Calculated properties

Compound, Space group, System, Functional, Remark, Result
orthorhombic ordered In0.75Al0.25P0.5Sb0.5, Amm2, -, r2SCAN, -, hole mass (harmonic mean over directions) 0.276 m_e
monoclinic ordered Sn0.5Ge0.5SSe, Cm, "+2% biaxial strain parallel to (100), zero out-of-plane strain", HSE06+D3, doubtful, hole mass (harmonic mean over directions) 0.564 m_e
cubic PbCs2F6, Fm-3m, -, TM, doubtful, hole mass (harmonic mean over directions) 6.059 m_e
monoclinic C8H20Cl4Se2Sn, P2_1/c, pressure: 1 GPa, SG4, doubtful, hole mass (harmonic mean over directions) 2.646 m_e
tetragonal ordered K0.25Rb0.75LiTe, I4mm, "-1.5% biaxial strain parallel to (001), zero out-of-plane strain", LDA, -, hole mass (harmonic mean over directions) 0.665 m_e
tetragonal LiBSe2, I-42d, -, PBEsol, -, hole mass (harmonic mean over directions) 0.363 m_e; shear modulus (Hill average) 27.40 GPa; Young's modulus (Hill average) 71.01 GPa; elastic constant C11 107.5 GPa; elastic constant C12 28.61 GPa
triclinic C6H10N4O, P-1, pressure: 1 GPa, EV93, doubtful, hole mass (harmonic mean over directions) 4.784 m_e
tetragonal ordered Cd0.4Zn0.6Se, I-4m2, -, r2SCAN, -, hole mass (harmonic mean over directions) 0.274 m_e
monoclinic Sn2CdPb5Te8, Cm, -, N12, doubtful, hole mass (harmonic mean over directions) 0.218 m_e
InSc2Al4N7, R3m, -2% biaxial strain in the (0001) plane, PBEsol, -, "hole mass (harmonic mean over directions) 0.720 m_e; energy relative to the unstrained cell 11.49 meV/atom; mean in-plane stress, positive in tension -7.595 GPa"
Ga7AlTe2Se6, P3m1, -1% uniaxial strain along [1-100], GLLB-SC, -, hole mass (harmonic mean over directions) 0.329 m_e
Ga6P4SbAs, C222, -, r2SCAN, -, hole mass (harmonic mean over directions) 0.181 m_e; shear modulus (Hill average) 50.68 GPa; Young's modulus (Hill average) 124.8 GPa; Poisson's ratio (Hill average) 0.232; Vickers hardness (empirical estimate) 7.653 GPa
NaPbCoH6, Cm, -, PBEsol, doubtful, hole mass (harmonic mean over directions) 1.480 m_e
β-cristobalite silica, I-42d, "biaxial ε∥ = -2.4%, (100) plane", SCAN+rVV10, -, "hole mass (harmonic mean over directions) 5.151 m_e; energy relative to the unstrained cell 6.074 meV/atom; mean in-plane stress, positive in tension -2.488 GPa"
BeMn3Te4, P-4m2, +1.5% uniaxial strain along [110], r2SCAN, -, "hole mass (harmonic mean over directions) 0.769 m_e; largest spin moment on one atom 4.365 μB; energy relative to the unstrained cell 0.569 meV/atom; uniaxial stress, positive in tension 0.437 GPa"
monoclinic C5H5BO4, P2_1/c, -, r2SCAN+D3(BJ)-ATM, -, hole mass (harmonic mean over directions) 2.401 m_e